DFT results

Task: estimate the B3LYP-D4/C-PCM with no outer waters result for [Cr(SO4)(OH)(H2O)4]⁰(aq) (octahedral, quartet, ligand bound by 1 sulfuryl O; ligand, in any protonation state: sulfate).
Answer: Cr–O(sulfuryl) bond length 1.960 Å, d(Cr–OH) 1.868 Å, shortest Cr–OH2 bond length 2.030 Å and longest Cr–O(H2O) bond 2.076 Å